DFT results

| crystal | system | method | remark | result |
|---|---|---|---|---|
| (2×1) Si(100) with one fluorine atom chemisorbed on each atom of the surface dimers | etch step (*Si)CF3 + F2(g) → *SiF + CF4(g) (F2 breaking the last C-Si back bond; once the site has reacted with 2 F2; C in place of the reacting Si atom), supercell cross-section 1.18 nm² | HSE06-D3(BJ)//r2SCAN+rVV10 | its k-points omit Γ, so the gap may be too wide | calculated gap of the thin slab with its surface states (before the step) 2.06 eV; highest occupied level of the slab (before the step, relative to vacuum) -7.22 eV; lowest unoccupied level of the slab (before the step, relative to vacuum) -5.16 eV |
| (111) surface of germanium with every outermost atom terminated by a single hydrogen atom | etch step (*Ge)SiI3 + HF(g) + H2O(g) → *GeH + H2O(g) + SiI3F(g) (HF breaking the last Si-Ge back bond, with H2O as the proton's relay), supercell cross-section 1.25 nm² | HSE06-D3(BJ)//r2SCAN+rVV10 | its k-points omit Γ, so the gap may be too wide; the saddle covers only part of the step | calculated gap of the thin slab with its surface states (at the transition state) 1.11 eV |
| β-Si3N4(0001) surface with 6.0 NH2 groups and 6.0 NH groups per nm² | etch step (*N)2(*NH)Si(OH) + HF(g) + H2O(g) → (*N)2(*NH)SiF + H2O(g) + H2O(g) (HF replacing OH, with H2O as the proton's relay), supercell cross-section 1.50 nm² | HSE06-D3(BJ)//r2SCAN+rVV10 | - | calculated gap of the thin slab with its surface states (before the step) 4.39 eV; highest occupied level of the slab (before the step, relative to vacuum) -5.08 eV; lowest unoccupied level of the slab (before the step, relative to vacuum) -0.69 eV; calculated gap of the thin slab with its surface states (after the step, with any gaseous product gone) 4.30 eV; highest occupied level of the slab (after the step, with any gaseous product gone, relative to vacuum) -5.04 eV; lowest unoccupied level of the slab (after the step, with any gaseous product gone, relative to vacuum) -0.74 eV |
| amorphous SiO2 with a free OH density of 1.4 nm⁻² | etch step (*O)3Si(OH) + HF(g) + HF(g) → (*O)3SiF + HF(g) + H2O(g) (HF replacing OH, with a second HF as the proton's relay), Si site with initial Si-O bond lengths of 1.62, 1.64, 1.64 and 1.66 Å, cleavage of the 1.62 Å bond, 1.45 nm² surface cell | HSE06-D3(BJ)//r2SCAN+rVV10 | one patch of a glass that a learned potential made; one site of one small amorphous model; other bonds change too; the surface is metastable, as it has a lower form | calculated gap of the thin slab with its surface states (after the step, with any gaseous product gone) 6.94 eV; highest occupied level of the slab (after the step, with any gaseous product gone, relative to vacuum) -8.97 eV; lowest unoccupied level of the slab (after the step, with any gaseous product gone, relative to vacuum) -2.03 eV |
| amorphous Si2N2O with 1.7 NH2, 3.4 OH and 3.4 NH per nm² | etch step (*NH)2(*O)SiF + HF(g) + NH3(g) → (*NH)(*O)SiF2 + *NH2 + NH3(g) (HF breaking the Si-N back bond, with NH3 as the proton's relay), at the Si that starts bonded to F at 1.59, O at 1.64, N at 1.69 and N at 1.71 Å, whose 1.71 Å bond breaks, 1.18 nm² cell | HSE06-D3(BJ)//r2SCAN+rVV10 | its edge-sharing tetrahedra may be unusually reactive; one patch of a glass that a learned potential made; one site of one small amorphous model; the surface is metastable, as it has a lower form | calculated gap of the thin slab with its surface states (after the step, with any gaseous product gone) 5.14 eV; highest occupied level of the slab (after the step, with any gaseous product gone, relative to vacuum) -6.17 eV; lowest unoccupied level of the slab (after the step, with any gaseous product gone, relative to vacuum) -1.03 eV |
| Si0.5Ge0.5(100), with OH on each dimer's Si and H on its Ge, on alternate sides of the row | etch step (*Ge)(*GeH)(*Si)Si(OH) + HF(g) → (*GeH)(*Si)SiF(OH) + *GeH (HF breaking the Si-Ge back bond), at the Si that starts bonded to O at 1.66, Si at 2.36, Ge at 2.39 and Ge at 2.47 Å, whose 2.39 Å bond breaks, 1.22 nm² cell | HSE06-D3(BJ)//r2SCAN+rVV10 | its k-points omit Γ, so the gap may be too wide; one random arrangement of the alloy | calculated gap of the thin slab with its surface states (before the step) 1.89 eV; highest occupied level of the slab (before the step, relative to vacuum) -4.99 eV; lowest unoccupied level of the slab (before the step, relative to vacuum) -3.10 eV; calculated gap of the thin slab with its surface states (at the transition state) 1.96 eV; calculated gap of the thin slab with its surface states (with the products adsorbed) 2.04 eV |
| fluorinated monoclinic ZrO2(-111), with 18.0 F per nm² | etch step *ZrF5 + *O + HF(g) + HF(g) → *ZrF5-F + *O-H + HF(g) (HF splitting its H-F bond over ZrF5 and O, with a second HF as the proton's relay), supercell cross-section 1.33 nm² | HSE06-D3(BJ)//r2SCAN+rVV10 | other bonds change too; the saddle covers only a later part of the step; the surface is metastable, as it has a lower form | calculated gap of the thin slab with its surface states (at the transition state) 5.68 eV |
| 4H-SiC(0001), with one H on each top Si atom | etch step (*C)3SiH + H2O(g) + H2O(g) → (*C)3Si(OH) + H2(g) + H2O(g) (H2O replacing H, with a second H2O as the proton's relay), 0.98 nm² cell | HSE06-D3(BJ)//r2SCAN+rVV10 | on the hexagonally stacked one of this polytype's two terraces | calculated gap of the thin slab with its surface states (before the step) 3.44 eV; highest occupied level of the slab (before the step, relative to vacuum) -6.51 eV; lowest unoccupied level of the slab (before the step, relative to vacuum) -3.07 eV; calculated gap of the thin slab with its surface states (at the transition state) 3.40 eV; calculated gap of the thin slab with its surface states (after the step, with any gaseous product gone) 3.42 eV; highest occupied level of the slab (after the step, with any gaseous product gone, relative to vacuum) -6.41 eV |
| bare GaN(10-10) | etch step (*N)2(*NH)GaCl → the surface without it + GaCl(g) (GaCl leaving; once the site has reacted with 1 HCl), 0.99 nm² cell | HSE06-D3(BJ)//r2SCAN+rVV10 | it's only for a move to another site; the saddle covers only part of the step; the saddle may be that of another motion | calculated gap of the thin slab with its surface states (at the transition state) 2.58 eV |